rhombohedral Ca6W2N6O (R-3), under 9 GPa by AM05 → mean electron effective mass 1.21 electron masses
orthorhombic Mn2Fe5Co (Imm2) by MEAM (force field) → volume 12 Å³ per atom
trigonal Ti2Pt3S3Se7 (P3m1), [11-20], [1-100] shear strain component = +3.6% by rev-vdW-DF2 → density of states within about 0.4 eV of the Fermi level 0.322 states/eV per atom, energy relative to the unstrained cell 4.040 meV/atom, shear stress 1.744 GPa
monoclinic C8H6S2 (P2_1/c) by optB88-vdW (remark: doubtful: the k-points may have missed a band edge, or a crossing of bands) → mean electron effective mass 3.22 electron masses